r2SCAN on HSE06 geometries predicts that N on O's site next to interstitial H in α-quartz SiO2 (P3221) (charge +1, spin 1/2, about C1 symmetry, nucleus: O with 2 Si at 1.59 to 1.63 Å, 2.62 Å from the atom with the most spin) (remark: in a test radical the isotropic part was over 25% off the all-electron value) has a ¹⁷O A_iso of -7.58 MHz and an anisotropic ¹⁷O hyperfine coupling constant b (A∥ = a + 2b) of -5.40 MHz.
rev-vdW-DF2 gives CHC(O)CHC(C)O adsorbed on the Mo (111) facet a q_Bader(ads) of -2.79 e, a ΔΦ_ads at an area of 1.2 nm² per adsorbate of 0.16 eV and a highest-frequency harmonic mode of the adsorbate of 3040 cm^-1.
PBE0-D3(BJ)//ωB97X-D3(BJ) predicts that the gas-phase dissociative electron attachment e⁻ + GaCl2I → GaCl2 + I⁻ (remark: not checked against measurements) has a thermodynamic energy threshold E_thr at 0 K of -0.07 eV.
LAK on r2SCAN geometries predicts that a Zn atom (bonded to 3 O and 1 H; to 4 O without the defect; 1.75 Å from the defect) at an O vacancy holding one H (charge -1; as H on metal; the missing O was bonded to 1 In and 3 Zn; nearest metals Zn at 1.7 Å, Zn at 1.9 Å, Zn at 2.6 Å, In at 3.1 Å and Ga at 3.3 Å) in non-crystalline InGaZnO4 (remark: such values missed their lab check; a learned potential made the glass; metals trap two of the electrons, and in HSE06 such forms are almost never as stable as charge +1) has an electric quadrupole interaction constant C_Q(⁶⁷Zn) of 24.1 MHz.